Simulation summary

compound	space group	method	remark	result
Ba2HfSnO6	P4/mmm	r2SCAN	-	formation energy ΔEcp relative to the most competing phases 5 meV/atom
ErAu	Pm-3m	r2SCAN	4f moments left out	net spin moment 0.00 Bohr magnetons per atom
CsMn4O8	C2/m	r2SCAN+U	the magnetic order is undecided	maximum on-site magnetic moment 3.31 μB; μ_0M_s 0.28 T
TmPt3B	I4mm	PBE	-	calculated density 16.01 g cm⁻³; formation energy ΔEcp relative to the most competing phases 32 meV/atom; DOS at the Fermi level 0.35 per eV per atom